Computed values

MACE-MPA-0 (machine-learned potential) gives Pt6GeAl in P4/mmm, No. 123 (pressure: 1.5 GPa) a cell volume per atom of 15 Å³/atom.
DFT-LDA gives InSbSe2Te in R3m, No. 160 a lowest optical phonon frequency at Γ (imaginary shown as negative) of 47.51 cm⁻¹.